First-principles data

PBEsol predicts that francium titanium hydride (Fr₂TiH₆) (space group P-3m1, No. 164) (cell parameters taken from Fr₂HfH₆) has a modulus of rigidity (Hill average) of 7.58 GPa, a Young's modulus (Voigt–Reuss–Hill average) of 18.45 GPa, an elastic stiffness c11 of 27.77 GPa, an elastic stiffness c12 of 9.08 GPa and an elastic stiffness c13 of 5.31 GPa.
SevenNet-0 (machine-learned potential) gives sodium scandium indium chloride (Na₂ScInCl₆) (space group R3, No. 146) (ordered R3 structure with 50% unlike-atom pairs) a modulus of rigidity (Hill average) of 7.24 GPa, a Young's modulus (Voigt–Reuss–Hill average) of 19.15 GPa, an elastic stiffness c11 of 29.27 GPa, an elastic stiffness c12 of 14.88 GPa, an elastic stiffness c13 of 12.61 GPa and an elastic stiffness c33 of 24.38 GPa.
PET-OMat-S (machine-learned potential) gives Ru4CuNi (space group P3m1) a modulus of rigidity (Hill average) of 116.7 GPa, a Young's modulus (Voigt–Reuss–Hill average) of 301.0 GPa, an elastic stiffness c11 of 434.0 GPa, an elastic stiffness c12 of 157.2 GPa, an elastic stiffness c13 of 142.1 GPa and an elastic stiffness c33 of 399.4 GPa.
MACE-MPA-0 (machine-learned potential) predicts that Sc9Al3O2 (space group P-3m1) has a modulus of rigidity (Hill average) of 49.13 GPa, a Young's modulus (Voigt–Reuss–Hill average) of 121.1 GPa, an elastic stiffness c11 of 150.8 GPa, an elastic stiffness c12 of 41.45 GPa, an elastic stiffness c13 of 33.50 GPa and an elastic stiffness c33 of 160.9 GPa.
PET-OMat-S (machine-learned potential) gives Gd₂YMn₄Sn₄ intermetallic (space group Immm, No. 71) (remark: not the ground state) a modulus of rigidity (Hill average) of 34.59 GPa, a Young's modulus (Voigt–Reuss–Hill average) of 84.83 GPa, a Poisson's ratio (Hill) of 0.226, an isotropic aggregate VP of 3.623 km/s, a vt (polycrystal) of 2.155 km/s and a θD from the mean sound velocity of 252.6 K.
PET-OMat-S (machine-learned potential) gives osmium gold silicide (Os₂Au₅Si) (space group Pbam, No. 55) a modulus of rigidity (Hill average) of 47.29 GPa, a Young's modulus (Voigt–Reuss–Hill average) of 129.9 GPa, a Poisson's ratio (Hill) of 0.373, an isotropic aggregate VP of 3.649 km/s, a vt (polycrystal) of 1.640 km/s and a θD from the mean sound velocity of 216.6 K.
PET-OMat-S (machine-learned potential) predicts that IrAg₂CuAl₄ intermetallic (space group P3m1, No. 156) has a modulus of rigidity (Hill average) of 29.31 GPa, a Young's modulus (Voigt–Reuss–Hill average) of 81.04 GPa, an elastic stiffness c11 of 173.1 GPa, an elastic stiffness c12 of 113.3 GPa, an elastic stiffness c13 of 71.00 GPa and an elastic stiffness c33 of 181.8 GPa.
PBEsol gives MgNa₂Cl₂Br₂ (space group Cmmm, No. 65) a modulus of rigidity (Hill average) of 11.13 GPa, a Young's modulus (Voigt–Reuss–Hill average) of 27.75 GPa, a Poisson's ratio (Hill) of 0.247, an isotropic aggregate VP of 3.446 km/s and a vt (polycrystal) of 1.998 km/s.
MACE-MPA-0 (machine-learned potential) gives barium strontium cadmium telluride (BaSr₂CdTe₄) (space group P2/m, No. 10) a modulus of rigidity (Hill average) of 8.10 GPa, a Young's modulus (Voigt–Reuss–Hill average) of 22.46 GPa, a Poisson's ratio (Hill) of 0.386, an isotropic aggregate VP of 2.898 km/s, a vt (polycrystal) of 1.249 km/s and a θD from the mean sound velocity of 125.7 K.
PBEsol predicts that SrLiBi (space group P-6m2) has a modulus of rigidity (Hill average) of 21.26 GPa, a Young's modulus (Voigt–Reuss–Hill average) of 51.74 GPa, an elastic stiffness c11 of 71.10 GPa, an elastic stiffness c12 of 17.29 GPa and an elastic stiffness c13 of 8.74 GPa.
SevenNet-0 (machine-learned potential) predicts that IrCo₂PdGa₄ intermetallic (space group C2, No. 5) (remark: doubtful: this method may have relaxed the cell to another structure than the given one) has a modulus of rigidity (Hill average) of 16.78 GPa and a Young's modulus (Voigt–Reuss–Hill average) of 48.56 GPa.
PET-OMAD-S (machine-learned potential) predicts that Ga₂MgGeN₄ (space group Pmm2, No. 25) (cell parameters taken from MgGa₂SnN₄) has a modulus of rigidity (Hill average) of 81.35 GPa, a Young's modulus (Voigt–Reuss–Hill average) of 195.5 GPa, a Poisson's ratio (Hill) of 0.202, an isotropic aggregate VP of 6.741 km/s, a vt (polycrystal) of 4.120 km/s and a θD from the mean sound velocity of 581.1 K.
PET-OMAD-S (machine-learned potential) gives Nb4W5 (space group P-3m1) a modulus of rigidity (Hill average) of 75.48 GPa, a Young's modulus (Voigt–Reuss–Hill average) of 203.5 GPa, an elastic stiffness c11 of 322.4 GPa, an elastic stiffness c12 of 174.1 GPa, an elastic stiffness c13 of 174.8 GPa and an elastic stiffness c33 of 320.4 GPa.
PET-OMat-S (machine-learned potential) predicts that SnAg₂GeTe₄ (space group Fmm2, No. 42) has a modulus of rigidity (Hill average) of 9.58 GPa, a Young's modulus (Voigt–Reuss–Hill average) of 25.73 GPa, a Poisson's ratio (Hill) of 0.343, an isotropic aggregate VP of 2.668 km/s, a vt (polycrystal) of 1.304 km/s and a θD from the mean sound velocity of 134.8 K.
SevenNet-l3i5 (machine-learned potential) predicts that Mg₃Pb₃S₂Se₄ (space group P-3m1, No. 164) has a modulus of rigidity (Hill average) of 27.00 GPa, a Young's modulus (Voigt–Reuss–Hill average) of 69.82 GPa, an elastic stiffness c11 of 85.31 GPa, an elastic stiffness c12 of 38.81 GPa, an elastic stiffness c13 of 41.15 GPa and an elastic stiffness c33 of 93.53 GPa.
PBEsol gives KO₂Cl (space group Cmcm, No. 63) a modulus of rigidity (Hill average) of 8.37 GPa, a Young's modulus (Voigt–Reuss–Hill average) of 22.22 GPa, a Poisson's ratio (Hill) of 0.327, an isotropic aggregate VP of 3.615 km/s and a vt (polycrystal) of 1.833 km/s.